First-principles data

We ran r2SCAN+rVV10 on NiPtAl2 (space group P4/mmm) (+1.6% uniaxial strain along [001], other dimensions held) and found that its electronic DOS in a window of about ±0.2 eV centered on the Fermi energy is 0.427 states/eV per atom, its mean Fermi speed is 6.441 10⁵ m/s, its elastic strain energy is 2.466 meV/atom and its uniaxial stress (tension positive) is 3.631 GPa.
When Ti2Cd (space group P6_3/mmc) is calculated with r2SCAN, the electronic DOS in a window of about ±0.2 eV centered on the Fermi energy is 0.492 states/eV per atom and the spin polarisation near the Fermi level is 31.81 %.
When TiAg (space group P4/mmm) is calculated with PBEsol+SOC, the electronic DOS in a window of about ±0.2 eV centered on the Fermi energy is 1.311 states/eV per atom and the mean Fermi speed is 3.639 10⁵ m/s.
When NdRuSi3 (space group I4mm) is calculated with PBEsol, the electronic DOS in a window of about ±0.2 eV centered on the Fermi energy is 1.255 states/eV per atom, the spin polarisation near the Fermi level is 65.42 % and the max. atomic spin moment ms is 3.118 μ_B.
We ran LDA on CoAlSi (space group P2_1/m) and found that its electronic DOS in a window of about ±0.2 eV centered on the Fermi energy is 0.473 states/eV per atom, its shear modulus (VRH average) is 88.16 GPa, its VRH Young's modulus is 223.2 GPa, its polycrystalline Poisson's ratio ν (Hill average) is 0.266, its longitudinal sound velocity vl (polycrystalline) is 7.542 km s⁻¹ and its S-wave velocity of the polycrystalline material is 4.259 km s⁻¹.
We ran PBEsol on Ga2BNSb2 (space group Imm2) and found that its electronic DOS in a window of about ±0.2 eV centered on the Fermi energy is 0.403 states/eV per atom.
We ran HSE06 on LaTiAu2Ga (space group I-4m2) and found that its electronic DOS in a window of about ±0.2 eV centered on the Fermi energy is 0.556 states/eV per atom, its shear modulus (VRH average) is 27.46 GPa, its VRH Young's modulus is 75.60 GPa, its elastic constant C11 is 120.3 GPa, its elastic constant C12 is 91.12 GPa and its elastic constant C13 is 91.96 GPa.
We ran r2SCAN+SOC on Ag2B (space group P-3m1) and found that its electronic DOS in a window of about ±0.2 eV centered on the Fermi energy is 0.247 states/eV per atom.